{"formula": "monoclinic Y2S3", "sg": "C2/m, monoclinic", "xc": "HSE06", "theoretical bandgap [eV]": 1.43, "experiment": "Y2S3 (monoclinic, P21/m): band gap = 2.58 eV"}
{"formula": "monoclinic Au3GeP7", "sg": "P2_1/m, monoclinic", "xc": "HSE06", "thermal-conductivity-weighted median phonon mean free path at 300 K from HSE06 BTE calculations [nm]": 43.1, "relative contribution of four-phonon processes to the scattering of heat-carrying modes at 300 K, from the Boltzmann transport equation with HSE06 [%]": 12.2}
{"formula": "MnNb2O6", "sg": "Pbcn", "xc": "HSE06", "theoretical lowest direct bandgap [eV]": 3.46, "theoretical SOC-corrected band gap [eV]": 3.43}
{"formula": "hexagonal Zr5GaSn3", "sg": "P6_3/mcm, hexagonal", "xc": "Ziman's formula (on r2SCAN's electron-phonon coupling, with PBEsol's spin-orbit correction)", "r2SCAN phonon-limited temperature coefficient of resistivity α at 300 K with any correction for spin-orbit coupling [% per K]": 0.358}
{"formula": "cubic In3AlSb4", "sg": "P-43m, cubic", "xc": "r2SCAN+rVV10", "E_f [eV atom⁻¹]": -0.01}
{"formula": "rhombohedral Hf2CuAl3", "sg": "R-3m, rhombohedral", "xc": "r²SCAN", "spectral width of the hyperbolic region [eV]": 0.00, "CIELAB chroma": 2, "CIE L*": 76, "a*": -2, "color coordinate b*": -1, "lowest principal plasma energy [eV]": 3.77}
{"formula": "rhombohedral Mg4TeS3", "sg": "R3m, rhombohedral", "xc": "Boltzmann equation in r2SCAN+rVV10", "relative coherence contribution to the lattice thermal conductivity at 300 K (BTE, r2SCAN) [%]": 1.45, "lattice thermal conductivity anisotropy ratio κ_max/κ_min at 300 K (BTE, r2SCAN)": 2.86, "lattice thermal conductivity along the least conductive direction at 300 K (BTE, r2SCAN) [W/mK]": 5.23, "average frequency-normalised phonon linewidth at 300 K (Boltzmann transport, r2SCAN) [%]": 0.78, "mean phonon thermal conductivity κ_ph at 300 K calculated using r2SCAN with van der Waals corrections [W/mK]": 11.7}
{"formula": "tetragonal Li2YTa2O7", "sg": "I4/mmm, tetragonal", "xc": "r²SCAN", "shear modulus [GPa]": 71, "Young's modulus E [GPa]": 177}
{"formula": "tetragonal Ca7Bi3O2", "sg": "I4/mmm, tetragonal", "xc": "r2SCAN+rVV10", "shear modulus [GPa]": 27, "Young's modulus E [GPa]": 68}
{"formula": "stannite Cu2HgGeTe4", "sg": "I-42m, tetragonal", "case": "temperature: 900, bands: hse06, doping: 19", "xc": "r2SCAN's bands fitted to HSE06's (with spin-orbit coupling)", "bandgap of the input band structure (HSE06 with spin-orbit coupling, negative if the bands overlap) [eV]": 0.23}
{"formula": "tetragonal In", "sg": "I4/mmm, tetragonal", "xc": "PBEsol", "E_f [eV atom⁻¹]": 0.00}
{"formula": "hexagonal Zr5Sb3S", "sg": "P6_3/mcm, hexagonal", "case": "(0001) surface plane", "xc": "PBEsol", "work function Φ [eV]": 3.48}